Computed values

amorphous Al2O3 with 7.2 OH per nm², reaction AlMe3 → AlMe2* + Me* (AlMe3 = trimethylaluminium) at a full inhibitor layer of acetic acid (bound by AcOH + OH* → C2H3O2* + H2O; 5.4 per nm²), less one molecule per cell,, 1.11 nm² cell, gas at 10 Pa; transition-state theory on r2SCAN+rVV10 (remark: not checked against measurements; from a constrained structure, not a true saddle; one patch of a glass that a learned potential made; other bonds change too; the product can fall back, so it assumes a further step that takes 1 s; the reference layer relaxed to a lower form; the slab has a lower form; with estimated vibrations); log10 of the net rate per site in s⁻¹ at 150 °C, for this reaction in the absence of competing ones: -22.3; log10 of the net rate per site in s⁻¹ at 250 °C, for this reaction in the absence of competing ones: -19.0; log10 of the net rate per site in s⁻¹ at 350 °C, for this reaction in the absence of competing ones: -18.4
ordered Sc0.125Al0.875N (space group Cm), cobalt-for-aluminum substitution, chemically ordered alloy, 2a site, 4 N neighbors, mean bond length 1.91 Å; DD-RSH-CAM (remark: the carriers may be the host's own; a charge may not be stable; this method missed its lab check); maximum stable charge state: 4 e
AlMo3 (space group Pm-3n), Mo randomly substituted for Al, 6.2 defects per 100 lattice sites, i.e. 25% of the Al sublattice, static lattice, directionally averaged; LDA + Kubo-Greenwood on PBEsol geometries (remark: not checked against measurements); residual electrical resistivity: 90.7 μΩ·cm; residual electrical resistivity normalized by defect concentration: 15 μΩ cm per % of sites
third intermediate in the aqueous cleavage of the Si-O bond of Si(OSiH3)2(OH)-OSiH3 (a cluster model of SiO2) by H3PO4 with H3O⁺, 3 further explicit waters, etchant at 1 mol/L, its parts already together, associative path; at this point: adduct; ωB97M-V/SMD//B3LYP-D4; Wiberg bond order between the central Si and the leaving O: 0.33; intrinsic atomic orbital partial charge on the central silicon atom: 1.89 e; intrinsic atomic orbital (IAO) charge of the departing oxygen: -0.83 e
LiNbO3-type TaLiO3, molybdenum interstitial; r2SCAN (remark: the spin is unsure; a lower state may be missing; the guest may have taken a host atom's site); number of unpaired electrons in the +6 charge state: 0.0; number of unpaired electrons in the +5 charge state: 1; number of unpaired electrons in the +4 charge state: 2; number of unpaired electrons in the +3 charge state: 3; number of unpaired electrons in the +2 charge state: 2; local magnetic moment on the Mo atom in charge state +5, within its PAW sphere: 0.83 Bohr magnetons
α-cristobalite SiO2(101) with 4.9 single silanols per nm², surface O atom (bonded to H, and to Cl of the adsorbate; accepting an H bond from O, donating an H bond to O; 1.4 Å above the adsorbate-free surface's top heavy atom) beside reacted ClF3 (split into ClF2HO (with OH from the slab, with no bond to the surface) and F (on Si)), coverage 0.61 per nm²; r2SCAN ΔSCF on r2SCAN+rVV10 geometries (remark: its lab check passed, but had no case like this; other products may be lower); O 1s binding energy (referenced to the vacuum level of the adsorbate-free surface, calibrated to one measured line): 538.35 eV; binding energy offset of the oxygen 1s photoemission peak from the substrate's own peak: 0.37 eV; initial-state contribution to the O 1s core-level shift relative to the substrate peak: 0.80 eV; final-state relaxation term in BE(O 1s) − BE(substrate O 1s): -0.43 eV
gas-phase dissociation Si(O)MeF⁻ → SiOF⁻ + CH3; ωB97M-V//ωB97X-D3(BJ) (remark: not checked against measurements); energy change on dissociation at 0 K: 1.51 eV
aqueous-phase H2O2 oxidation of the SiH2(OH)-SiH2OH cluster model of Si at its Si-Si bond, 1 M etchant, +3 explicit H2O, multi-step oxidation; ωB97M-V/C-PCM//B3LYP-D4 (remark: this method missed its lab check; the change with temperature is unreliable); log₁₀(k_TST/s⁻¹) per bond (80 °C, [etchant] = 1 M): -1.5
gaseous Ir(acac)3, name: tris(acetylacetonato)iridium; ωB97M-V without VV10//ωB97X-D3(BJ); magnitude of the dipole moment: 0.01 D
(111) SrTiO3/CaZrO3 perovskite SL, 3 and 1 cation planes in turn, stress-free, space group R3; r2SCAN+rVV10 (remark: not checked against measurements); calculated bandgap energy: 3.00 eV
InAs (space group F-43m), perfect 0° (screw) dislocation, Burgers vector 1/2⟨110⟩, line along ⟨110⟩, core structure: glide set, reconstructed with a double period, dipole array with cores 21 Å apart; HSE06 on r2SCAN geometries (remark: not checked against measurements); dislocation energy per unit length, including core and elastic contributions: 0.624 eV/Å
CH3CH2I* dissociation to CH2CH2I* + H* at the (110) surface of tungsten; harmonic transition-state theory on r2SCAN+rVV10//rev-vdW-DF2 (remark: the same calculation in rev-vdW-DF2 missed its lab check on barriers; further bonds break past the saddle); log10(kf/s⁻¹) at 200 °C: 12.5; log10(kf/s⁻¹) at 300 °C: 12.4; log10(kf/s⁻¹) at 400 °C: 12.4; log10 of the reverse rate constant in s⁻¹ at 300 °C, per site at unit coverages: 5.4; log10 of the reactive sticking probability at 300 °C: 0.0
CH3CH2OH adsorbed on the Mo(110) surface precovered with 1.8 × 10^14 CH2CHCHCH2/cm², slab cell with a surface area of 1.12 nm²; r2SCAN+rVV10//rev-vdW-DF2 (remark: the same calculation in rev-vdW-DF2 missed its lab check on clean surfaces); binding energy to the surface (negative if bound): -0.94 eV; change in E_ads with respect to the pristine surface (positive = less strongly bound): 0.13 eV
fluorine substituting for oxygen in amorphous indium gallium oxide with In:Ga = 3:1, parent site O, CN = 4: Ga (1.95 Å), In (2.14, 2.26, 2.45 Å); HISS (remark: a learned potential made the glass; not checked against measurements; one site in one model); energy of reaction of ½F2 with the oxygen vacancy of charge 0 to give a filled site of charge +1 (Fermi level at the bottom of the conduction band, negative if energetically favourable): -4.94 eV; energy of reaction of ½F2 with the oxygen vacancy of charge +2 to give a filled site of charge +1 (Fermi level at the bottom of the conduction band, negative if energetically favourable): -5.06 eV
gas-phase ligand exchange between MoOCl3 and Si2H6 to form MoH(O)Cl2 and SiH3SiH2Cl; transition-state theory with Eckart tunneling on PW6B95-D3(BJ)//ωB97X-D3(BJ) (remark: not checked against measurements); common logarithm of the high-pressure limiting rate coefficient in cm³ molecule⁻¹ s⁻¹ at 100 °C: -22.5; common logarithm of the high-pressure limiting rate coefficient in cm³ molecule⁻¹ s⁻¹ at 200 °C: -20.9; common logarithm of the high-pressure limiting rate coefficient in cm³ molecule⁻¹ s⁻¹ at 300 °C: -19.8; common logarithm of the high-pressure limiting rate coefficient in cm³ molecule⁻¹ s⁻¹ at 400 °C: -19.0
PhSH adsorbed on bare θ-TaN(0001), ending in Ta, molecular adsorption, coverage 1.12 nm⁻²; r2SCAN+rVV10 (remark: the surface is metastable, as it has a lower form; at best metastable, as a reacted form is lower in r2SCAN+rVV10); adsorbate net charge from Bader analysis: -2.47 e; ΔWF on adsorption: -1.23 eV
W5Si3 (space group I4/mcm), W vacancy; r2SCAN (remark: this method missed its lab check on diffusion in compounds); effective defect formation energy in the stoichiometric compound at 300 °C: 0.50 eV
a-InGaZnO (In:Ga:Zn = 2:2:1), Ga atom (neighbours O at 1.88, 1.90, 1.97 and 2.12 Å; H at 1.66 Å; nearest metal Zn at 2.74 Å; 1.66 Å from the defect) at interstitial H (charge -1; as H on metal; nearest metals Ga at 1.7 Å, Zn at 1.8 Å, Zn at 2.7 Å, Ga at 3.0 Å and Ga at 3.1 Å); LAK ΔSCF on r2SCAN geometries (remark: not checked against measurements; a learned potential made the glass; usually not the lowest form at this charge; without the cell's charged background, about 0.2 eV higher per unit of positive charge); gallium 2p core-level binding energy minus its mean value in the film without defects: -0.15 eV
gaseous Mo(C2H4)⁻, quartet, anion of: (ethylene)molybdenum; PBE0-D3(BJ)//ωB97X-D3(BJ) (remark: a ground state's spin is unsure); sextet–quartet electronic energy gap, E(sextet) − E(quartet): -0.07 eV
clean Ge(001)-2×1, with its top layer of Si, reaction SiH3CH3(g) → SiH2CH3* + H* (dissociative adsorption) at the two atoms of one dimer (bare Si and bare Si), 2.56 nm² cell; r2SCAN+rVV10; interatomic distance of the newly created Si-Si bond in the reaction product: 2.34 Å; formed H-Si bond length in the final state (FS): 1.49 Å
zinc-blende GaSb (space group F-43m), Ge on Ga's site, charge +1, no free-carrier scattering, 1e20 defects/cm³; PBEsol (partly with r2SCAN force constants) + T-matrix and Boltzmann transport (remark: the same calculation in r2SCAN missed its lab check on dopants that give free carriers; the defect's scattering is probably a little low; the change in the bonds probably reaches beyond the atoms calculated; the host's gap nearly or wholly closes in this functional); phonon heat conductivity at a temperature of 200 K: 45.6 W/(m K); phonon heat conductivity at a temperature of 400 K: 19.7 W/(m K); phonon heat conductivity at a temperature of 600 K: 11.6 W/(m K)
(110)-twinned MnP-type NiSi with Si replaced by Mg at the twin boundary, areal solute density 2.94 atoms/nm²; r2SCAN + Landauer transport (remark: this method missed its lab check on pure metals' clean boundaries; may not be converged); solute-induced increase in specific grain boundary resistance: 0.47 fΩ m²; resistance–area product (RA): 1.64 fΩ m²; R̄: 49.8 %; Landauer conductance per unit area: 0.3036 ×10¹⁵ S/m²
WSi2 (space group I4/mmm), phosphorus displaced off-center from the tungsten lattice site; PBEsol + defect scattering theory (remark: not checked against measurements; only the initial slope, as a whole at.% may add far less); Δρ0,avg/c in the dilute limit: 117 μΩ cm per at.%
a-InGaZnO4, O atom (bonded to 1 In, 1 Ga and 1 Zn; 3.45 Å from the defect) at interstitial H (charge -1; as a hydroxyl; nearest metals Ga at 2.5 Å, Ga at 2.5 Å, Ga at 2.8 Å, Ga at 2.9 Å and In at 3.0 Å); LAK on r2SCAN geometries (remark: such values missed their lab check; a learned potential made the glass; metals trap two of the electrons, and in HSE06 such forms are almost never as stable as charge +1; includes a lasting rearrangement of the glass); ¹⁷O NMR quadrupolar coupling parameter C_Q: 4.84 MHz
benzene adsorbed on hydroxylated monoclinic ZrO2(-111), with 4.5 bridging OH per nm², coverage 0.75 per nm², intact; rev-vdW-DF2//r2SCAN+rVV10 (remark: not checked against measurements); ΔE_ads (negative means binding): -0.63 eV
wurtzite ZnO (space group P63mc), N on O's site next to interstitial Zn, charge +2, spin 1/2, about C1 symmetry, nucleus: N with 5 Zn at 1.97 to 2.20 Å, part of the defect and with the most spin; HSE06; smallest-magnitude principal value of the ¹⁴N hyperfine tensor: -9.79 MHz; principal component of A(¹⁴N) with the second-largest magnitude: -10.2 MHz; ¹⁴N hyperfine A-tensor eigenvalue with the largest absolute value: 90.1 MHz; core-polarization contribution to the ¹⁴N isotropic hyperfine coupling constant: -34.6 MHz
aqueous cleavage of the Si-Si bond of SiH(OSiH3)2-SiH3 (a cluster model of silicon's native oxide) by water, pure water, 3 explicit water molecules added, via the associative pathway; r2SCAN-D4/SMD//B3LYP-D4 (remark: this method missed its lab check); reactant-complex free energy at 25 °C, referenced to the free reactants: 25.7 kJ mol⁻¹; ΔG(separated reactants → TS1) for Si-O formation with 2 H transfers at 25 °C: 69.6 kJ mol⁻¹; Gibbs energy change from the separated reactants to the first intermediate (adduct) at 25 °C: 64.5 kJ mol⁻¹; relative Gibbs energy of TS2 (Si-Si cleavage, 25 °C, separated reactants = 0): 92.9 kJ mol⁻¹; Gibbs free energy of the second intermediate (bond cleaved, new group on the central atom) relative to the separated reactants at 25 °C: 57.1 kJ mol⁻¹; free energy of the product complex with respect to the isolated reactants at 25 °C: -101.6 kJ mol⁻¹
wurtzite Al0.75Sc0.25N with Mg on 2.08% of the cation sites and Si on 2.08% of the cation sites, stress-free, one quasi-random Al34Sc12SiMgN48 cell; r2SCAN+rVV10; piezoelectrically stiffened longitudinal sound velocity along the c axis: 9.39 km s⁻¹
monoclinic (P21/c) Hf0.5Zr0.5O2 with Mn on 3.12% of the cation sites and compensating vacancies on 1.56% of the O sites, stress-free, one quasi-random Zr16Hf15MnO63 cell; HSE06 (remark: not checked against measurements); average high-frequency dielectric constant ε∞: 4.36
the reaction CHCHCHCCH* → CHCCHCHC* + H* on Ru(10-11); harmonic transition-state theory on RPBE//rev-vdW-DF2; log10(kf/s⁻¹) at 200 °C: 10.4; log10(kf/s⁻¹) at 300 °C: 11.0; log10(kf/s⁻¹) at 400 °C: 11.4; log10 of the reverse rate constant in s⁻¹ at 300 °C, per site at unit coverages: 6.6
H transfer to the surface (SiHCl3* → SiCl3* + H*) on the Si-terminated (112) slab of tetragonal MoSi2 with a preadsorbed O layer of 12.1 atoms nm⁻², slab cell with a surface area of 1.24 nm²; harmonic transition-state theory on rev-vdW-DF2 (remark: this method missed its lab check on clean surfaces' barriers; the surface itself rearranges; the layer rearranges into a lower form than its reference; the layer has a lower arrangement that the search missed; may include a further rebuilding of the surface; only an estimate, as no saddle converged); log10 of the reverse rate constant in s⁻¹ at 300 °C, per site at unit coverages: 1.3
short-circuited HfN(111)/wz-GaN(0001)/HfN(111) heterostructure with each electrode terminated by its N plane, single-domain slab with 8 cation planes, rock-salt-structured HfN strained to match it, abrupt contacts, planes indexed in the direction of the polarization; r2SCAN+rVV10 (remark: not checked against measurements; an electrode reconstructed); cation–anion polar displacement along the film normal in cation plane 7: 0.64 Å; cation–anion polar displacement along the film normal in cation plane 8: 0.64 Å